Calculated properties

PET-OMat-S (machine-learned potential) gives PbGe3Se8 (Cmmm) (remark: without LO-TO splitting) a top optical phonon of 192 cm-1. GGA-PBEsol gives Mg3Pb3S8Zn2 (C2/m) (remark: doubtful: the cell isn't fully relaxed) a computed smallest direct gap of 1.306 eV. SCAN predicts that ordered Si2.5Ge0.5C2 (R3m) (remark: doubtful: it includes the strain energy of another functional's geometry) has an energy of formation of 0.0 eV/atom. PET-MAD-S 1.6 (machine-learned potential) predicts that NiSb2Sn2 (P-3m1) (at 2 GPa) has a volume of 23 Å³/atom.